Calculated properties

AgSn4 (P4/nbm) by r2SCAN meta-GGA -> average Bader volume of Ag 21.0 Å³, average Bader volume of Sn 27.1 Å³
HfPdZn4 (P6/mmm) by r2SCAN meta-GGA -> average Bader volume of Hf 14.5 Å³, average Bader volume of Pd 18.6 Å³, average Bader volume of Zn 14.5 Å³
ScZr2Ru4Ga (R-3m) by r2SCAN meta-GGA -> average Bader volume of Sc 9.7 Å³, average Bader volume of Zr 12.6 Å³, average Bader volume of Ru 20.0 Å³, average Bader volume of Ga 13.3 Å³
Sr2Cu2Ga (Immm) by r2SCAN meta-GGA -> average Bader volume of Sr 21.4 Å³, average Bader volume of Cu 24.5 Å³, average Bader volume of Ga 28.9 Å³
RbAgAl2I8 (P-3) by r2SCAN+rVV10 -> average Bader volume of Rb 33.9 Å³, average Bader volume of Ag 20.9 Å³, average Bader volume of Al 6.8 Å³, average Bader volume of I 50.2 Å³
Cs2AcNpSe4 (P2/m) by r2SCAN+rVV10 -> average Bader volume of Cs 39.4 Å³, average Bader volume of Ac 26.0 Å³, average Bader volume of Np 23.2 Å³, average Bader volume of Se 40.3 Å³
Mg16Al12Sb (Cm) by r2SCAN meta-GGA -> average Bader volume of Mg 8.3 Å³, average Bader volume of Al 33.7 Å³, average Bader volume of Sb 41.3 Å³
Ca2MgAg4Zn3 (P-4m2) by r2SCAN meta-GGA -> average Bader volume of Ca 15.2 Å³, average Bader volume of Mg 7.7 Å³, average Bader volume of Ag 27.3 Å³, average Bader volume of Zn 20.2 Å³
Nb3Pt4Al2 (C2/m) by r2SCAN meta-GGA -> average Bader volume of Nb 13.6 Å³, average Bader volume of Pt 22.1 Å³, average Bader volume of Al 6.0 Å³
WPt9Al2 (P4/mmm) by r2SCAN meta-GGA -> average Bader volume of W 12.4 Å³, average Bader volume of Pt 17.3 Å³, average Bader volume of Al 5.5 Å³
NaPdGaO4 (Imma) by r2SCAN meta-GGA -> average Bader volume of Na 8.3 Å³, average Bader volume of Pd 11.7 Å³, average Bader volume of Ga 7.4 Å³, average Bader volume of O 13.4 Å³
FrAmW2O8 (P-1) by r2SCAN+U -> average Bader volume of Fr 31.7 Å³, average Bader volume of Am 17.7 Å³, average Bader volume of W 9.1 Å³, average Bader volume of O 13.4 Å³
Fr3Sn2Br9 (P-3m1) by r2SCAN+rVV10 -> average Bader volume of Fr 42.5 Å³, average Bader volume of Sn 17.9 Å³, average Bader volume of Br 37.9 Å³
Er2Te5O13 (P-1) by r2SCAN+rVV10 -> average Bader volume of Er 12.3 Å³, average Bader volume of Te 17.5 Å³, average Bader volume of O 14.1 Å³
Ba2AgNi3F12 (C2/m) by r2SCAN+U -> average Bader volume of Ag 15.6 Å³, average Bader volume of Ba 26.2 Å³, average Bader volume of Ni 8.7 Å³, average Bader volume of F 13.4 Å³
tantalum(V) chloride (C2/m) by r2SCAN+rVV10 -> average Bader volume of Ta 11.0 Å³, average Bader volume of Cl 29.1 Å³